Calculations on TiNiAs [#189] with r2SCAN meta-GGA yield an avg. Bader vol. (Ti) of 10.3 Å3, an avg. Bader vol. (Ni) of 12.4 Å3 and an avg. Bader vol. (As) of 18.5 Å3.

Calculations on Li4(O2)3 [#9] with r2SCAN meta-GGA yield a nearest-neighbour O–O distance of 1.31 Å and a closest Li–O contact distance of 1.94 Å.

With r2SCAN+rVV10, we obtain for C10H18N2O7 [#7] a b-axis hole effective mass of 2.9 m_e and a mh at 25° to the (100) plane normal of 24 m_e.

Calculations on CuAu3Ga [#2] with r2SCAN meta-GGA yield a number of 3d electrons per copper atom in filled states of 9.8, a centroid of the occupied Cu 3d PDOS (EF = 0) of -2.72 eV, a number of 5d electrons per gold atom in filled states of 9.7, a centroid of the occupied Au 5d PDOS (EF = 0) of -4.93 eV, a number of 4s electrons per gallium atom in filled states of 1.4 and a centroid of the occupied Ga 4s PDOS (EF = 0) of -7.18 eV.

With r2SCAN meta-GGA, we obtain for HfPd6Au5 [#65] a closest Pd–Au contact distance of 2.77 Å and a closest Hf–Pd contact distance of 2.78 Å.

Calculations on Ca2PtO4 [#61] with r2SCAN shifted to the HSE06 gap yield a long-wavelength limit of the optical refractive index n∞ of 2.33, an electronic dielectric constant of 5.42, a refractive index at 589 nm of 2.49, an optical anisotropy Δn in the long-wavelength limit of 0.222, a Δn at 589 nm of 0.354 and a threshold energy for direct absorption of 1 per micrometer of 2.61 eV.

Calculations on Cs2UNp2S6 [#12] with r2SCAN+rVV10 yield a magnitude of the U spin magnetic moment with spin-orbit coupling of 1.94 μB, a magnitude of the Np spin magnetic moment with spin-orbit coupling of 3.41 μB and a spin contribution to the total magnetic moment with SOC of 9.63 μB per formula unit.

With r2SCAN meta-GGA, we obtain for Sc3Cu2Au [#123] a R(450 nm) of 28 %, a R(550 nm) of 35 %, a R(633 nm) of 49 % and a R(650 nm) of 51 %.

Calculations on K6AgBr5 [C2/m] with r2SCAN+rVV10 yield a mean Bader charge on potassium atoms of 0.83 e, a mean Bader charge on silver atoms of -0.73 e and a mean Bader charge on bromine atoms of -0.84 e.

Calculations on ScFePt2 [#123] with r2SCAN with spin–orbit coupling yield a magnetic anisotropy energy density of 7.77 MJ/m³ and a magneto-crystalline anisotropy energy E_MCA of 3.0 meV per magnetic atom.

Calculations on Sr6PdAu3 [P21/m] with r2SCAN meta-GGA yield a formation energy of -0.60 eV/atom.

Calculations on ScPd2Al2 [#12] with r2SCAN meta-GGA yield a mean Bader charge on scandium atoms of 1.61 e, a mean Bader charge on palladium atoms of -2.05 e and a mean Bader charge on aluminum atoms of 1.25 e.

With r2SCAN meta-GGA, we obtain for YbCrMnP2 [#119] a Mn quadrupolar coupling constant CQ (absolute value) of 26.4 MHz, a highest Mn NQR frequency of 7.91 MHz, a phosphorus electric field gradient (Vzz) of 3.02 ×10²¹ V/m² and an EFG asymmetry parameter η at the P site of 0.13.

With r2SCAN meta-GGA, we obtain for MnRh6Ga5 [#65] a closest Rh–Ga contact distance of 2.57 Å and a closest Mn–Rh contact distance of 2.63 Å.

Calculations on C10H16ClCuN4S2 [#15] with r2SCAN+rVV10 yield an avg. Bader vol. (N) of 10.9 Å3, an avg. Bader vol. (H) of 6.3 Å3, an avg. Bader vol. (Cu) of 18.1 Å3, an avg. Bader vol. (C) of 9.6 Å3, an avg. Bader vol. (S) of 29.7 Å3 and an avg. Bader vol. (Cl) of 32.2 Å3.

With r2SCAN+rVV10, we obtain for Zn2In2S5 [#186] a modulus of elasticity in shear of 23.9 GPa, an E of 63.6 GPa, a Poisson ratio of 0.33, a density ρ of 4.41 g cm⁻³, an inverse volume compressibility of 62.7 GPa and a universal anisotropy of 0.46.